Within r²SCAN with HSE06 band edges, tin on the bismuth site (Sn_Bi) in mullite-type Bi2Al4O9 (in the growth that favours it most) is found to have an energy of defect formation with the Fermi level at the gap centre of 1.55 eV.

Within HSE06, the (100) surface of P2S7 in P21/c (ending in S over S, P, S, S and S, from the bulk band edges) is found to have an electron affinity of 3.96 eV.

The (100) surface of MnSeO4·5H2O in P-1 (O termination above H and SeO2H2, from the bulk band edges) was studied in HSE06, where its electron affinity equals 3.36 eV.

O vacancy in Y3AlO6 in Cmc21 (site 8b at 0.16 0.02 0.27) was studied in r²SCAN with HSE06 band edges, where its trap level Et − Ev (1-/2-) equals 5.85 eV and its trap depth Ec − Et (1-/2-) equals 0.23 eV.

The (111) surface of SrCuO2 in Cmcm (O termination above Cu) was studied in r2SCAN, where its change in distance of the outermost O atoms from the slab midplane on relaxation equals -0.20 Å.

Within HSE06, Mg on Zr's site next to Si on Zr's site in monoclinic ZrO2 in P21/c (remark: some electrons of Mg_Zr–Si_Zr(-3) may be the host's own) is found to have a total magnetic moment in charge state -3 of 1 μB.

The (0001) surface of ScAuSi in P-6m2 (ending in Au over Si and, on the other side, ending in Sc over Au) was studied in r2SCAN, where its average surface formation energy equals 1.40 J/m2 and its average isotropic surface stress (positive = tensile) equals -0.7 N/m.

Within HSE06, the (100) surface of Cu2Mg(PO4)2 in P1 (ending in half a plane of Cu over O, O and Mg, from the bulk band edges) is found to have an electron affinity of 4.28 eV.